compound, space group, functional, remark, formation energy referenced to the Fm-3m phases of PdAl2 and PdSn2 [meV atom⁻¹]
cubic Pd2Al3Sn, No. 224, PBEsol, doubtful, 14.57